DFT results

We ran r²SCAN+rVV10 on BaIn2Te2 in Pmm2 and found that its net spin moment is 0.00 μ_B/atom.
When KLaCo4Ge2As2 in P4/mmm is calculated with r2SCAN, the elastic shear modulus is 36 GPa and the E-modulus is 89 GPa.
When orthorhombic CrO6SbTi in Cmm2 is calculated with r²SCAN+U, the net spin moment is 0.00 μ_B/atom.
We ran r2SCAN on the (130) surface of ZnTi6N4 in Cmcm and found that its E_vac − E_F is 3.50 eV.
We ran r2SCAN on orthorhombic GeNNb2 in Cmcm and found that its calculated density is 8.25 g/cc, its energy relative to competing phases is 223 meV atom⁻¹, its E_coh per atom is 6.05 eV atom⁻¹ and its DOS(E_F) is 0.45 per eV per atom.
When Ge_As in orthorhombic Al3AsS3 in C222_1 is calculated with r²SCAN+rVV10, against HSE06's band edges, the acceptor ionisation energy (E_A − E_V) is 1.19 eV, the deepest defect level measured from the nearest band edge is 1.19 eV, the peak position of the acceptor luminescence band is 1.25 eV and the classical carrier capture barrier ΔE_b is 0.77 eV.
We ran RPBE on the (100) surface of Er3Ru2GaGe2 in C2/m and found that its nitrogen adsorption energy calculated with the RPBE functional is -0.53 eV.
We ran HSE06 on rhombohedral Ca7O27Sb8 in R3m and found that its formation energy per atom is -2.03 eV atom⁻¹.
We ran the study of adsorption in HSE06+D4 (starting from r²SCAN's structures) on a (10-10)-oriented trigonal N16WZr15 surface in P-3m1 (remark: on one of two sides that nearly tie) and found that its H adsorption energy (HSE06+D4) is -1.09 eV and its E_ads(H) − E_ads(N) (HSE06+D4) is 0.40 eV.
When orthorhombic Cu2LaO2Se2Y in Pmma is calculated with HSE06, the calculated band gap is 2.36 eV.
We ran r²SCAN+rVV10 on NaZn3InTe5 in P213 and found that its calculated density is 5.50 g/cc, its energy relative to competing phases is 35 meV atom⁻¹ and its E_coh per atom is 2.71 eV atom⁻¹.
We ran r²SCAN+U+rVV10 on triclinic BFHO4V in P-1 and found that its formation energy per atom is -2.18 eV atom⁻¹.